First-principles data

According to DFT (r2SCAN), an O atom (bonded to 3 In and 1 Zn; 3.33 Å from the defect) at an O vacancy (charge +2; the missing O was bonded to 1 In, 1 Ga and 1 Zn; nearest metals Zn at 2.3 Å, In at 2.6 Å, Ga at 2.7 Å, Zn at 3.2 Å and In at 3.4 Å) in amorphous InGaZnO4 (remark: such values missed their lab check; a learned potential made the glass) has a C_Q(¹⁷O) of 4.46 MHz and a quadrupolar asymmetry parameter ηQ of 0.53.
At the DFT (r2SCAN) level, an O atom (bonded to 3 In and 1 Ga; 2.86 Å from the defect) at an O vacancy (charge 0; the missing O was bonded to 1 In and 2 Ga; nearest metals Ga at 1.4 Å, Ga at 1.6 Å, In at 2.6 Å, In at 3.8 Å and In at 3.9 Å) in indium gallium oxide (amorphous, 1 In per 1 Ga) (remark: such values missed their lab check; a learned potential made the glass) shows a C_Q(¹⁷O) of -3.17 MHz and a quadrupolar asymmetry parameter ηQ of 0.49.
According to LAK on r2SCAN geometries, an O atom (bonded to 3 In and 1 Ga; 2.92 Å from the defect) at interstitial H (charge -1; as a hydroxyl; nearest metals Zn at 2.3 Å, In at 2.6 Å, In at 2.7 Å, In at 3.0 Å and In at 3.0 Å) in non-crystalline In–Ga–Zn oxide with [In]:[Ga]:[Zn] = 2:1:1 (remark: such values missed their lab check; a learned potential made the glass; it may ionize in a larger cell; metals trap two of the electrons, and in HSE06 such forms are almost never as stable as charge +1) has a C_Q(¹⁷O) of -2.07 MHz.
At the HSE06 on r2SCAN geometries level, an O atom (bonded to 1 In and 2 Ga; to 1 In and 3 Ga without the defect; 3.14 Å from the defect) at interstitial H (charge -1; as a hydroxyl; nearest metals Ga at 2.4 Å, Ga at 2.5 Å, Ga at 2.9 Å, In at 3.1 Å and Ga at 3.3 Å) in amorphous In-Ga-Zn oxide (In:Ga:Zn = 1:4:1) (remark: such values missed their lab check; a learned potential made the glass; metals trap two of the electrons, and in HSE06 such forms are almost never as stable as charge +1; the sign means little, as η is near 1) shows a C_Q(¹⁷O) of 4.12 MHz.